{"formula": "Hf3TaNb2C6", "sg": "C2/m", "case": "(010) surface, 14.4 Å film", "xc": "r²SCAN+SOC", "work function [eV]": 3.56}
{"formula": "BaLaAl2Ge2(11-20) slab", "sg": "P-3m1", "case": "6.4 Å slab", "xc": "PBEsol", "work function [eV]": 3.67}
{"formula": "Cu3Al(0001) slab", "sg": "P63/mmc", "case": "8.4 Å slab", "xc": "r²SCAN+D3(BJ)-ATM", "work function [eV]": 4.79}
{"formula": "Ti3In", "case": "(001) film, about 10 Å thick ({10-10} on the underlying hexagonal axes), with Ga for the outermost In", "xc": "HSE06", "work function [eV]": 4.11}
{"formula": "Sc3Ru2NiSn3", "case": "(10-10) thin film, thickness ≈ 13 Å, indices referred to the ordered cell, Ti substituted for the outermost Sc", "xc": "PBEsol", "work function [eV]": 4.43}
{"formula": "MnNi2Ga3", "sg": "P4/mmm", "case": "(101) surface, 10.5 Å film", "xc": "r2SCAN", "work function [eV]": 4.48}
{"formula": "SnAsTe3", "case": "point defect Pb_As in a sheet, 1 in every 7 substituted", "xc": "r2SCAN", "remark": "doubtful: the cells may differ in a second way, such as a distortion that only some of them made, so their differences needn't come from the stated change", "work function [eV]": 5.01}
{"formula": "Sr2IrCuO6(100) slab", "sg": "I4/m", "case": "10.6 Å slab", "xc": "PBEsol", "remark": "not the ground state", "work function [eV]": 4.92}